DFT results

We ran optB88-vdW//rev-vdW-DF2 on the reaction cyclo[CH2CH2CH2CH2CH2CH2CHCH]* → cyclo[CH2CH2CH2CHCH2CH2CHCH]* + H* on Rh(111) (remark: the same calculation in rev-vdW-DF2 missed its lab check) and found that its activation energy from the adsorbed reactant is 0.95 eV and its energy of the activated complex relative to the reactant in the gas phase is -0.77 eV.

When the surface reaction cyclo[C(CH(CH2)2)CHCC(CH3)(O)CHCH](a) → cyclo[C(CH(CH2)2)CCHC(CH3)(O)CCH](a) + H(a) on the Ru(10-15) facet is calculated with optB88-vdW//rev-vdW-DF2 (remark: the same calculation in rev-vdW-DF2 missed its lab check), the activation energy from the adsorbed reactant is 0.85 eV.

When the reaction MoH2Cp2* → MoHCp2* + H* on Mo(110) precovered with 11.4 NH per nm² (surface cell area 1.75 nm²) is calculated with rev-vdW-DF2 (remark: this method missed its lab check on clean surfaces' barriers; it may split as it lands), the activation energy from the adsorbed reactant is 1.80 eV.